PBEsol ΔSCF on r2SCAN+rVV10 geometries gives a B atom (in BCl2; bonded to 2 Cl, and to 2 O of the surface) of reacted BCl3 (split into BCl2 (on O) and Cl (on Al)) on Al2O3(0001) (α phase, hydroxylated, terminal OH: 5.1 nm⁻², bridging OH: 5.1 nm⁻²) (surface coverage 0.73 nm⁻²) (remark: not checked against measurements; other products may be lower) a B 1s XPS peak shift in binding energy, referenced to B with 3 bonded Cl neighbours in BCl3 vapour of -1.19 eV.